{"compound": "monoclinic Cr12SrBa17S36", "space_group": "No. 5", "method": "HSE", "D_calc [g/cm^3]": 4.47, "decomposition energy (negative if stable) [meV atom⁻¹]": 44}
{"compound": "Hf4ZnN2", "space_group": "Cmcm", "method": "r2SCAN+rVV10", "D_calc [g/cm^3]": 12.99, "decomposition energy (negative if stable) [meV atom⁻¹]": 9, "cohesive energy [eV atom⁻¹]": 6.72, "density of states at the Fermi level [per eV per atom]": 0.26}
{"compound": "InSbSe", "space_group": "Pnma", "method": "rev-vdW-DF2", "D_calc [g/cm^3]": 5.89, "decomposition energy (negative if stable) [meV atom⁻¹]": -10}
{"compound": "orthorhombic Mg2TiO5B", "space_group": "No. 55", "method": "r2SCAN+U", "D_calc [g/cm^3]": 3.54, "decomposition energy (negative if stable) [meV atom⁻¹]": -25}
{"compound": "triclinic Hf15CaO31", "space_group": "No. 1", "method": "r2SCAN+rVV10", "D_calc [g/cm^3]": 9.62, "decomposition energy (negative if stable) [meV atom⁻¹]": 52, "cohesive energy [eV atom⁻¹]": 7.86}
{"compound": "rhombohedral NbLuC2", "space_group": "No. 166", "method": "r²SCAN", "D_calc [g/cm^3]": 9.68, "decomposition energy (negative if stable) [meV atom⁻¹]": -59, "cohesive energy [eV atom⁻¹]": 7.18, "density of states at the Fermi level [per eV per atom]": 0.15}
{"compound": "rhombohedral CoCa4O6", "space_group": "No. 167", "method": "r2SCAN+U", "D_calc [g/cm^3]": 3.95, "decomposition energy (negative if stable) [meV atom⁻¹]": 20}
{"compound": "alpha-GeSe", "space_group": "Pnma", "lab value": "density 5.6 g/cm³ (orthorhombic, 298 K)", "method": "r2SCAN+D4", "D_calc [g/cm^3]": 5.25}
{"compound": "cubic Ga2Mn6N", "space_group": "No. 225", "method": "r²SCAN", "D_calc [g/cm^3]": 6.74, "decomposition energy (negative if stable) [meV atom⁻¹]": 8, "cohesive energy [eV atom⁻¹]": 3.61, "density of states at the Fermi level [per eV per atom]": 0.51}
{"compound": "orthorhombic RuNbB3", "space_group": "No. 63", "method": "r²SCAN", "D_calc [g/cm^3]": 7.98, "decomposition energy (negative if stable) [meV atom⁻¹]": -3, "cohesive energy [eV atom⁻¹]": 6.86, "density of states at the Fermi level [per eV per atom]": 0.36}
{"compound": "Ta4SiC2", "space_group": "P63/mmc", "method": "r²SCAN", "D_calc [g/cm^3]": 13.44, "decomposition energy (negative if stable) [meV atom⁻¹]": 79, "cohesive energy [eV atom⁻¹]": 8.01, "density of states at the Fermi level [per eV per atom]": 0.38}
{"compound": "rhombohedral BaNa16Rb2", "space_group": "No. 160", "method": "r2SCAN+rVV10", "D_calc [g/cm^3]": 1.32, "decomposition energy (negative if stable) [meV atom⁻¹]": 24, "cohesive energy [eV atom⁻¹]": 1.14, "density of states at the Fermi level [per eV per atom]": 0.53}
{"compound": "NbFe3Al2", "space_group": "C2/m", "method": "r²SCAN", "D_calc [g/cm^3]": 6.59, "decomposition energy (negative if stable) [meV atom⁻¹]": 81, "cohesive energy [eV atom⁻¹]": 4.79, "density of states at the Fermi level [per eV per atom]": 0.62}
{"compound": "monoclinic SrBaSiS4", "space_group": "No. 14", "method": "r²SCAN", "D_calc [g/cm^3]": 3.59, "decomposition energy (negative if stable) [meV atom⁻¹]": 26, "cohesive energy [eV atom⁻¹]": 4.75}
{"compound": "orthorhombic GaNi2Ce", "space_group": "No. 62", "method": "r2SCAN+rVV10", "D_calc [g/cm^3]": 8.44, "decomposition energy (negative if stable) [meV atom⁻¹]": 46, "cohesive energy [eV atom⁻¹]": 4.77, "density of states at the Fermi level [per eV per atom]": 0.66}
{"compound": "hexagonal Ti2Hf3Ge3", "space_group": "No. 193", "method": "r²SCAN", "D_calc [g/cm^3]": 10.04, "decomposition energy (negative if stable) [meV atom⁻¹]": -23, "cohesive energy [eV atom⁻¹]": 5.85, "density of states at the Fermi level [per eV per atom]": 0.43}